Calculated properties

Compound & System & Functional & Remark & G(products) − G(reactants) at 25 °C with each gas at 1 bar [eV] & G(products) − G(reactants) at 400 °C with each gas at 1 bar [eV] & G(products) − G(reactants) at 900 °C with each gas at 1 bar [eV] \\
\hline
Si₃₀B₈O₇₂ glass (a borosilicate with cation ratio B:Si = 4:15) & reaction B-O + H2 → B-H + H-O of one molecule with one B-O bond, B–O scission at a site chosen as representative, 1.37 Å bond, target B bound to 3 O, leaving-group O shared by 1 B and 1 Si with a bridging angle of 118° & r2SCAN+rVV10 & this method missed its lab check on reaction energies; the glass is a bond-switching model; the attacked bond doesn't fully break & 1.58 & 2.07 & 2.72 \\
amorphous GeSe & reaction Ge-Se + H2 → Ge-H + H-Se of one molecule with one Ge-Se bond, at one 2.4 Å bond picked for a low product, with the attacked Ge bonded to 4 Se, and the leaving Se to 2 Ge at an angle of 94° to the bond & r2SCAN+rVV10 & this method missed its lab check on reaction energies; a learned potential made the glass & 0.50 & 0.96 & 1.56 \\
amorphous porous organosilicate (SiCOH) with a 2:3 molar ratio of methyl groups to silicon (Si₂₇C₁₈O₄₅H₅₄ structural model) & reaction Si-O + CH3OH → Si-OCH3 + H-O of one molecule with one Si-O bond, for one 1.61 Å Si–O bond chosen for its low-energy transition state, attacked Si coordinated by 4 O, leaving O by 2 Si, Si–O–Si angle 148° & r2SCAN+rVV10 & this method missed its lab check on reaction energies; the glass is a bond-switching model & 0.30 & 0.95 & 1.76 \\
amorphous phase of CaMgSi₂O₆ & reaction Si-O + HF → Si-F + H-O of one molecule with one Si-O bond, at one 1.6 Å bond picked as typical, with the attacked Si bonded to 4 O, and the leaving O to 1 Si, 1 Mg and 1 Ca at angles of 118° and 144° to the bond & r2SCAN+rVV10 & this method missed its lab check on reaction energies; a learned potential made the glass; other bonds change too; the search is unsure in glasses with a metal; the molecule splits at another bond first & 0.23 & 0.81 & 1.55 \\
amorphous phase of InGaZnO₄ & reaction Zn-O + HBr → Zn-Br + H-O of one molecule with one Zn-O bond, for cleavage of one typical 1.98 Å bond between the Zn under attack (bound to 4 O) and the departing O (bound to 3 Zn and 1 In, at 86°, 109° and 114° to that bond) & r2SCAN+rVV10 & this method missed its lab check on reaction energies; a learned potential made the glass; other bonds change too; the search is unsure in glasses with a metal; the molecule falls apart with no barrier; the attacked bond doesn't fully break; includes a lasting rearrangement of the glass & 1.72 & 2.33 & 3.12 \\
amorphous phase of LaAlO₃ & reaction La-O + HCl → La-Cl + H-O of one molecule with one La-O bond, single reaction site picked for a low TS: breaking bond 2.28 Å, first shell of attacked La 6 O, first shell of leaving O 3 La, angles to the bond at leaving atom 103° and 114° & r2SCAN+rVV10 & this method missed its lab check on reaction energies; a learned potential made the glass; other bonds change too; the search is unsure in glasses with a metal; the molecule falls apart with no barrier; the attacked bond doesn't fully break & -0.69 & -0.09 & 0.68 \\
amorphous Hf2Si2O5N2 & reaction Si-O + HBr → Si-Br + H-O of one molecule with one Si-O bond, at one 1.6 Å bond picked for a low transition state and for a low product, with the attacked Si bonded to 3 O and 1 N, and the leaving O to 1 Si and 1 Hf at an angle of 137° to the bond & r2SCAN+rVV10 & this method missed its lab check on reaction energies; a learned potential made the glass; other bonds change too; the search is unsure in glasses with a metal; the attacked bond doesn't fully break & 0.60 & 1.19 & 1.94 \\